{"compound": "Tl2Cu2SnS4", "space_group": "Ibam", "method": "MACE-MPA-0 (machine-learned potential)", "ΔH_f [eV atom⁻¹]": -0.33}
{"compound": "scandium tantalate (ScTaO₄)", "space_group": "P-4m2, tetragonal", "method": "RPBE", "remark": "doubtful: it includes the strain energy of another functional's geometry", "ΔH_f [eV atom⁻¹]": -2.78}
{"compound": "Au₂BrF", "space_group": "I4₁md, tetragonal", "method": "PBE+D3(BJ)", "ΔH_f [eV atom⁻¹]": -0.33}
{"compound": "NbRu₂Ti", "space_group": "Fm-3m, cubic", "method": "SevenNet-0 (machine-learned potential)", "ΔH_f [eV atom⁻¹]": -0.49}